First-principles data

rhombohedral NaTiAsCl (R3m) by PET-MAD-S 1.6 (machine-learned potential) => enthalpy of formation -1.1 eV per atom